Computed values

## Ti₂ZnAl₃ (No. 65), (100) face, film thickness 5.8 Å
HSE06 results
remark: doubtful: it includes the strain energy of another functional's geometry
γ_surf: 1.99 J/m^2

## Y₃RuIn₃Ge₂ (No. 189), (101̄0) face, film thickness 6.3 Å
LDA results
remark: doubtful: it includes the strain energy of another functional's geometry
γ_surf: 1.32 J/m^2

## PtAg₃Zn₄ (No. 123), (110) face, film thickness 8.2 Å
PBEsol results
γ_surf: 1.25 J/m^2

## YScAg₄ (No. 65), (100) face, film thickness 7.6 Å
r2SCAN results
γ_surf: 1.09 J/m^2

## dimolybdenum nitride (No. 59), (100) face, film thickness 5.7 Å
r2SCAN results
γ_surf: 2.68 J/m^2

## Pd₈Si₂P (No. 12), (110) face, film thickness 7.7 Å
PBEsol results
γ_surf: 1.73 J/m^2

## Sc2ZnAl3 (P63/mmc), (10-10) surface, 13.8 Å film
SG4 results
remark: doubtful: it includes the strain energy of another functional's geometry
γ_surf: 1.55 J/m^2

## Cr₈Ru₅ (No. 166), (101̄1) face, film thickness 11.8 Å
HSE06 results
remark: doubtful: it includes the strain energy of another functional's geometry
γ_surf: 3.07 J/m^2

## La₂WN₄ (No. 70), (010) face, film thickness 8.0 Å
MACE-MPA-0+D3(BJ) (machine-learned potential) results
γ_surf: 1.45 J/m^2

## Ta₃Al₂ (No. 127), (100) face, film thickness 17.3 Å
HSE06 results
remark: doubtful: it includes the strain energy of another functional's geometry
γ_surf: 2.97 J/m^2

## Ta2VRu5 (Pbam), (100) surface, 5.3 Å film
HSE06 results
remark: doubtful: it includes the strain energy of another functional's geometry
γ_surf: 3.32 J/m^2

## GdFeO3-type bismuth manganite, (100) face, film thickness 11.2 Å
r2SCAN results
γ_surf: 0.69 J/m^2

## Al₂BAs₃ (No. 119), (100) face, film thickness 5.6 Å
MACE-MPA-0 (machine-learned potential) results
γ_surf: 0.55 J/m^2

## Sc₃Ir₂Cu (No. 123), (110) face, film thickness 6.7 Å
HSE06 results
remark: doubtful: it includes the strain energy of another functional's geometry
γ_surf: 1.74 J/m^2

## MgLaNi₂P₂ (No. 164), (112̄0) face, film thickness 4.0 Å
PET-OMat-S (machine-learned potential) results
γ_surf: 0.96 J/m^2

## Sc2PAs (R-3m), (11-20) surface, 7.5 Å film
SCAN+rVV10 results
remark: doubtful: it includes the strain energy of another functional's geometry
γ_surf: 1.66 J/m^2

## Hf₂RhZn (No. 123), (110) face, film thickness 7.0 Å
HSE06 results
remark: doubtful: it includes the strain energy of another functional's geometry
γ_surf: 1.69 J/m^2

## YZrCo₂ (No. 123), (110) face, film thickness 6.8 Å
PET-OMat-S (machine-learned potential) results
γ_surf: 1.30 J/m^2

## AuCuSeS₃ (No. 11), (001) face, film thickness 7.6 Å
PBEsol results
γ_surf: 0.30 J/m^2

## Ba₂AgCu (No. 11), (010) face, film thickness 6.9 Å
r2SCAN results
γ_surf: 0.48 J/m^2

## CoAuCuSn₃ (No. 164), (101̄0) face, film thickness 7.0 Å
PET-OMat-S (machine-learned potential) results
γ_surf: 0.73 J/m^2

## In₂PAs (No. 26), (010) face, film thickness 14.6 Å
PBEsol results
γ_surf: 0.49 J/m^2

## EuGa2Al2 (I4/mmm), (100) surface, 8.4 Å film
PBEsol results
γ_surf: 1.06 J/m^2

## BaPtZn₃ (No. 36), (010) face, film thickness 18.0 Å
r2SCAN+SOC results
remark: doubtful: it includes the strain energy of another functional's geometry
γ_surf: 0.56 J/m^2